Computed values

At the r2SCAN on HSE06 geometries level, a pair made of O-site F and Zr-site Ti in monoclinic zirconia (P2_1/c, no. 14) (charge -1, spin 1, on the O site with 3 Zr at a mean 2.09 Å, about C1 symmetry, nucleus: F with 2 Zr at 2.15 to 2.26 Å and 1 Ti at 2.20 Å, part of the defect, 2.2 Å from the atom with the most spin) shows a spin-up minus spin-down electron count in the atom's Voronoi cell of 0.020 electrons. At the PBEsol on rescaled r2SCAN geometries level, a self-supporting film (orientation (112), thickness 1.09 nm) of niobium phosphide (I4_1md, no. 109) (thickness: 10 atomic layers, termination: asymmetric (Nb on top), adsorbate: N (ordered, top side only), coverage: 3.4 atoms/nm²) (remark: not checked against measurements) shows a surface binding energy per adsorbed N atom with respect to ½ N2 (negative if favourable, not ZPE-corrected) of -1.03 eV. At the B3LYP-D4/C-PCM level, the first intermediate in the aqueous cleavage of the In-N bond of [In(OH)3-NH2]⁻ (a cluster model of InN in an alkali) by HF2⁻ (3 further explicit waters, etchant at 1 mol/L, a path on which the metal first binds the new group; at this point: with the bond whole and a new group other than water on the metal) (remark: continuum solvation is poor at so high a charge) shows an angle θ between the newly formed bond and the bond to the leaving group (LG) of 170 degrees. At the LAK ΔSCF on r2SCAN geometries level, an O atom (of a hydroxyl; neighbours In at 2.14 Å (which has 5 O), In at 2.24 Å (6 O); H at 0.992 Å; 0.99 Å from the defect) at two interstitial H from a split H2 (charge 0; as one H on metal and a hydroxyl; the metals nearest to either H are Zn at 1.6 Å, Zn at 1.7 Å, In at 2.6 Å, Zn at 2.6 Å and In at 2.6 Å) in amorphous In-Zn-O with In:Zn = 2:1 (remark: a learned potential made the glass) shows a core-electron binding energy shift ΔCEBE of O 1s from the O mean in the defect-free film of 1.32 eV. According to HSE, Rh on Ti's site in rutile TiO2 (P42/mnm) (charge 0, spin 1/2, about C2h symmetry, nucleus: O with 3 Ti at 1.94 to 1.98 Å, 4.08 Å from the atom with the most spin, mean of 4 alike, the lower in isotropic coupling's size of 2 such) has an isotropic ¹⁷O HFCC of -0.50 MHz, an A_dip(¹⁷O) (A∥ = A_iso + 2A_dip) of -0.61 MHz, a ¹⁷O nuclear quadrupole coupling e²Qq/h of 1.71 MHz, an EFG asymmetry (Vxx − Vyy)/Vzz of 0.86, a spin-up minus spin-down electron count in the atom's Voronoi cell of 0.003 electrons and an integrated p spin density inside the atomic PAW sphere of 0.002 electrons. According to rev-vdW-DF2, the W_Hf + V_S complex in suspended monolayer 1T-HfS2 (remark: depends on the cell's size; a lower bound, as the guest's own compounds aren't counted; not checked against measurements) has a formation energy of the neutral defect under Hf-rich conditions, with μ_W referenced to bcc W of 4.54 eV and a formation energy of the neutral defect under S-rich conditions, with μ_W referenced to bcc W of 2.18 eV. At the PBEsol ΔSCF on r2SCAN+rVV10 geometries level, a Si atom (bonded to 4 O) of intact adsorbed Si(OEt)4 on bare (010) surface of NiSi (space group Pnma, b < a and b < c) (coverage = 0.44/nm2) (remark: not checked against measurements; the thin slab distorts; the surface is metastable, as it has a lower form) shows a core-level Si 2p3/2 binding-energy shift (relative to Si bonded to 4 O in gaseous Si(OEt)4, after adding the adsorbate-free surface's work function) of 0.99 eV. According to optB88-vdW//rev-vdW-DF2, the dissociation of adsorbed H2O into OH* and H* on Ru(0001) carrying 0.6 p-cymene per nm² (1.59 nm² cell, cymene: p-cymene) (remark: the same calculation in rev-vdW-DF2 missed its lab check on clean surfaces' barriers; the clean surface's cell may differ in width) has a ΔEa,app (covered − clean), with gas-phase reference states of -0.13 eV. At the r2SCAN+rVV10 level, the reaction O-Ni(iPr-amd)* + N2H4 → O-Ni(NHNH2)* + HiPr-amd (co-reactant's ligand exchange; following O-H* + Ni(iPr-amd)2 → O-Ni(iPr-amd)* + HiPr-amd; the grafted Ni is bonded to one O and one OH of the surface; iPr-amd = N,N'-diisopropylacetamidinato) on OH-terminated α-cristobalite SiO2(101), 4.9 single SiOH/nm² (periodic surface cell, 1.63 nm²) (remark: this method missed its lab check on barriers; a higher saddle may lie on the way; a spin crossing wasn't calculated; the path ends above the lowest product, and the step's own rise may be far lower; the reference surface isn't in its lowest form; the reference surface relaxed to a lower form; the surface rearranged as it relaxed) shows a maximum uphill energy along the full pathway through desorption, from any state to any later one of 2.69 eV. At the r2SCAN on HSE06 geometries level, Y on Hf's site next to Y on Hf's site in monoclinic HfO2 (P21/c) (charge -1, spin 1/2, about C1 symmetry) (remark: a lower, rearranged state exists) shows a net spin magnetization summed over all Hf sites of -0.03 electrons, a net spin magnetization summed over all O sites of 1.04 electrons and a net spin magnetization summed over all Y sites of -0.01 electrons. According to PBEsol ΔSCF on HSE06 geometries, a Si atom (bonded to 2 O at 1.63 Å and 2 N at 1.71 to 1.78 Å; bonded to the added O; 4.1 Å into the amorphous Si4O5N2 from the interface) at a Si dangling bond (backed by two N and one O) with added OH (charge 0; 4.2 Å into the amorphous Si4O5N2 from the interface) in a stack of Si4O5N2 on Si(001) (remark: atoms' shifts narrowly missed their lab check; one small model of the interface; the frozen core made Si's shifts 12% too large in test molecules) has a defect-induced shift in the Si 2p binding energy of the same atom of 0.55 eV, a Si 2p core-level shift in the initial-state approximation, with respect to the same atom in the absence of the defect of 0.44 eV and a final-state relaxation contribution to the Si 2p BE shift vs. the same atom with no defect of 0.11 eV. At the RPBE//rev-vdW-DF2 level, the reaction SiH2I2* → SiHI2* + H* on Si-terminated tetragonal WSi2(112) precovered with 5.6 I per nm² (1.24 nm² cell) (remark: the layer has a lower arrangement that the search missed; the barrier may be too high, as the path starts above the reactants' lowest state; the surface itself rearranges; the layer rearranges into a higher form than its reference, and a lower one may exist; may include a further rebuilding of the surface; a lower path, on which other bonds change too, may exist; it binds differently on the clean surface) shows a ΔEa,app (covered − clean), with gas-phase reference states of 3.32 eV. According to r²SCAN, a Ga atom (bonded to 4 O; 3.66 Å from the defect) (the higher in shift of 2 such) at an O vacancy with one H 4.3 Å away (charge +1; as H on metal; the missing O was bonded to 3 Ga and 1 Zn; the metals nearest to the vacant site are Ga at 2.1 Å, Zn at 2.2 Å, Ga at 2.4 Å, Ga at 2.5 Å and Ga at 3.1 Å) in reduced-density amorphous InGaZnO4 (ρ = 5.53 g cm⁻³) (remark: not checked against measurements; a learned potential made the glass; the structure isn't a minimum in HSE06; without the cell's charged background, about 0.2 eV higher per unit of positive charge; with the core hole its sign may differ) has an initial-state contribution to the Ga 1s binding energy shift from the average over Ga atoms in the defect-free film of -0.02 eV and a ΔEB(Ga 1s, initial state) with respect to the same site in the defect-free cell of 0.20 eV. According to rev-vdW-DF2, the band of the C-C stretch of CH3 bonded to C (mixed with the symmetric N-C stretch of CH2 bonded to C and N; the 2nd highest in wavenumber of 3 such; one mode per cell) at the reacting site after the step Si-H* + Hf(NEt2)4 → Si-Hf(NEt2)3* + HNEt2 on Si(100)-(2×1)-H phase with all dimers doubly occupied as H–Si–Si–H (supercell cross-section 1.2 nm²) (remark: the product may have lower forms) has a harmonic frequency of 984 cm⁻¹. At the RPBE//rev-vdW-DF2 level, the reaction HfI4(g) + 7/3 SiH3CH3(g) → HfSi(s) + 4/3 SiI3CH3(g) + 3 H2(g) + CH4(g) (remark: this method missed its lab check, putting depositions too far uphill) shows a reaction energy (electronic) of 0.52 eV, a thermodynamic driving force as ΔG of reaction at 200 °C, each gas at 1 bar of -0.31 eV, a thermodynamic driving force as ΔG of reaction at 300 °C, each gas at 1 bar of -0.47 eV and a thermodynamic driving force as ΔG of reaction at 400 °C, each gas at 1 bar of -0.65 eV. According to r2SCAN with a full core hole, an O atom (neighbours Ga at 1.82 Å (which has 4 O), Ga at 1.85 Å (4 O), Ga at 1.97 Å (6 O)) in amorphous In-Ga-Zn oxide (In:Ga:Zn = 1:4:1) (defect-free, quenched sample 8, 1 eV broadening, energy scale calibrated to ZnO's measured peak) (remark: such values missed their lab check; a learned potential made the glass) has an onset energy of the oxygen K-edge NEXAFS spectrum at the 0.25 Mb level of 532.74 eV, an O K-edge XAS centroid (528–548 eV) of 538.85 eV, an oxygen K-edge absorption peak energy (1st of 3 peaks) of 534.8 eV, a hν at the 2nd of 3 O K-edge absorption maxima of 538.0 eV and a photon energy at the 3rd of 3 O K-edge absorption maxima of 540.1 eV. At the HSE level, a pair made of N-site O and Al-site Y in aluminum nitride (charge 0, spin 1/2, about C1 symmetry, nucleus: Y with 4 N at 2.14 to 2.92 Å and 1 O at 2.22 Å, part of the defect, 2.99 Å from the atom with the most spin) (remark: this charge is never the stable one; the isotropic part lacks core polarization) shows a ⁸⁹Y principal hyperfine coupling constant (smallest in magnitude) of -62.4 MHz, an intermediate-magnitude principal value of the ⁸⁹Y hyperfine tensor of -64.6 MHz and a largest-magnitude principal value of the ⁸⁹Y hyperfine tensor of -98.5 MHz. According to LAK on r2SCAN geometries, a Ga atom (bonded to 5 O; 2.39 Å from the defect) at an O vacancy holding two H (charge +2; as one H on metal and a hydroxyl; the missing O was bonded to 2 In and 1 Ga; nearest metals Ga at 1.9 Å, In at 2.7 Å, Ga at 3.0 Å, Ga at 3.2 Å and In at 3.4 Å) in amorphous In-Ga-O with In:Ga = 1:2 (remark: such values missed their lab check; a learned potential made the glass) has a C_Q(⁷¹Ga) of 20.4 MHz. According to PBE0-D3(BJ) on r2SCAN+rVV10 geometries, the reaction La-O + HCl → La-Cl + H-O of one molecule with one La-O bond in glassy La2Hf2O7 (d(La–O) = 2.41 Å, site selected for a low-lying TS and product, La attacked (6 O neighbours), O leaving (1 Hf + 2 La, at 86° and 117° to the bond)) (remark: a learned potential made the glass) has a calculated zone-center band gap of the bare supercell before adding the molecule of 6.05 eV. According to r²SCAN, O interstitial near the amorphous HfO2/amorphous Al2O3 interface (host a-Al2O3, depth from interface 2: 5.1 Å, bonded neighbors: 2 O at q = +2, 3 Al at q = -2) (remark: one site in one model; one charge is only metastable; the glass itself may hold the carrier; its depth differs with its charge; the same calculation in HSE06 missed its lab check) has a Fermi level above the amorphous HfO2 VBM at which charge states +2 and +1 have equal formation energy of 0.17 eV. According to LAK on r2SCAN geometries, an In atom (bonded to 4 O; to 5 O without the defect; 2.16 Å from the defect) at an O vacancy (charge 0; the missing O was bonded to 2 In and 1 Zn; nearest metals In at 1.7 Å, In at 2.2 Å, Zn at 2.4 Å, In at 3.0 Å and In at 3.1 Å) in amorphous In-Ga-Zn-O (In:Ga:Zn = 2:1:3) (remark: such values missed their lab check, which had only other elements; a learned potential made the glass) has a C_Q (e²qQ/h) of ¹¹⁵In of -244 MHz. At the PBE0-D3(BJ)//ωB97X-D3(BJ) level, the reaction Si(CH3)2(N(CH3)2)(OCH3)(g) + CH3OH(g) → Si(CH3)(N(CH3)2)(OCH3)2(g) + CH4(g) shows a molar reaction enthalpy ΔrH at T = 298 K of -112.1 kJ mol⁻¹. According to r2SCAN on HSE06 geometries, a pair made of Si-site Sc and a C monovacancy in 4H-silicon carbide (4H phase, S = 1/2 center at the C h site and Si k site, net charge -2 e, local symmetry close to Cs) has a net spin magnetization summed over all C sites of 0.25 electrons, a net spin magnetization summed over all Sc sites of 0.21 electrons and a net spin magnetization summed over all Si sites of 0.54 electrons. At the GGA-PBEsol level, the band of the Ru-C stretch of CH bonded to two C and Ru (mixed with the Ru-C stretch of C bonded to three C and Ru; one mode per cell) at the reacting site after the step N-H* + Ru(EtCp)(dmpd) → N-Ru(EtCp)* + Hdmpd (dmpd = 2,4-dimethylpentadienyl) on β-Si3N4(0001) with surface densities of 6.0 nm⁻² for NH2 and 6.0 nm⁻² for NH (supercell cross-section 1.5 nm²) (remark: not checked against measurements; the product may have lower forms; less sure, as it couples to atoms that were held) shows an out-of-plane IR intensity per cell of 4.4 km/mol. According to HSE, Al-site Pd in ordered In0.25Al0.75As (P-43m, no. 215) (atomically ordered alloy) has a maximum stable charge state of 1 e and a lowest stable charge state q of -2 e. According to GGA-PBEsol, polar orthorhombic (Pca21) HfO2 with Y on 3.12% of the cation sites and P on 3.12% of the cation sites (stress-free, one quasi-random Hf30YPO64 cell, single domain, axis 1 the long one and 3 along the polarization as counted from fluorite) (remark: not checked against measurements) has a piezoelectric tensor element e33 of -1.15 C/m², a piezoelectric tensor element e31 of -1.65 C/m², a piezoelectric tensor element e32 of -1.41 C/m², a piezoelectric tensor element e15 of -0.19 C/m² and a piezoelectric tensor element e24 of 0.68 C/m². At the HSE06 on r2SCAN geometries level, an O atom (bonded to 3 Ga; 2.84 Å from the defect) at an O vacancy (charge +2; the missing O was bonded to 3 Ga and 1 Zn; nearest metals Zn at 2.3 Å, Ga at 2.4 Å, Ga at 2.5 Å, Ga at 2.6 Å and Ga at 3.2 Å) in amorphous Ga-Zn oxide (Ga:Zn = 5:1) (remark: such values missed their lab check; a learned potential made the glass; includes a lasting rearrangement of the glass) shows a ¹⁷O quadrupolar coupling constant C_Q of 5.61 MHz. According to HSE, O on As's site next to a vacancy of As in zinc-blende GaAs (F-43m) (net spin 1 μB at charge -1 and 0 μB at charge -2, in a metastable form at charge -1) (remark: one charge is never the lowest (negative U); the same atoms are lower as another defect; one vibration describes it poorly; such values missed their lab check) has a Huang–Rhys factor S for relaxation in charge state -1 from the geometry of charge state -2 of 44, an energy of the effective phonon mode at charge -1, 1D configuration coordinate for the -1/-2 transition of 8 meV, a Huang–Rhys factor S for relaxation in charge state -2 from the geometry of charge state -1 of 39, an energy of the effective phonon mode at charge -2, 1D configuration coordinate for the -1/-2 transition of 14 meV and a luminescence band width at 0 K for capture of a hole by the defect with charge -2 of 0.12 eV. At the LAK on r2SCAN+rVV10 geometries level, Sn-substituted 2H-MoTe2 (P63/mmc, 4.17% of Mo replaced, N_Sn = 5.4×10²⁰ cm⁻³) (layered bulk, neutral dopants in a periodic supercell, undoped r2SCAN+rVV10 lattice parameters, without SOC) (remark: not checked against measurements) shows a M_tot per dopant of 2 μB, a local spin moment m_Sn of -0.03 μB and a magnetic moment on the nearest neighbors of Sn of -0.07 μB. At the PBEsol (partly with r2SCAN force constants) + T-matrix and Boltzmann transport level, Te-site P in zinc telluride (charge state -1, free-carrier scattering neglected, defect concentration 1 × 10²⁰ cm⁻³) (remark: the same calculation in r2SCAN missed its lab check on dopants that give free carriers; the defect's scattering is probably a little low) shows a κL (300 K, boundary MFP 20 nm) of 2.53 W/m·K, a κL (300 K, boundary MFP 100 nm) of 5.22 W/m·K and a κL (300 K, boundary MFP 1000 nm) of 10.9 W/m·K. At the HSE06-D3(BJ)//r2SCAN+rVV10 level, the reaction Zr(dmae)3* + F* → Zr vacancy + ZrF(dmae)3(g) (dmae = 2-dimethylaminoethoxide) at a top Zr atom (originally bonded to 6 F) on β-ZrF4(100) surface (1.54 nm^2 surface supercell) (remark: not checked against measurements; a state may be metastable) shows a desorption energy (E_des) of the etch product of 3.69 eV. At the HSE06+D3(BJ) level, interstitial O near the interface of amorphous SiO2 on monolayer MoS2 (7.8 Å into the amorphous SiO2 from interface 2, bonded to 1 O + 1 Si at charge 0, bonded to 2 Si at charge -2) (remark: one site in one model; a metastable level; this method missed its lab check) shows a 0/-1 transition energy above the valence-band top of single-layer MoS2 of 1.24 eV, an ε(0/-1) below the CBM of monolayer MoS2 of 0.88 eV, a Fermi level above the amorphous SiO2 VBM at which charge states 0 and -1 have equal formation energy of 3.98 eV, a CTL (0/-1) depth below the a-SiO2 CBM of 3.50 eV, a -1/-2 transition energy above the valence-band top of single-layer MoS2 of 0.82 eV and an ε(-1/-2) below the CBM of monolayer MoS2 of 1.30 eV.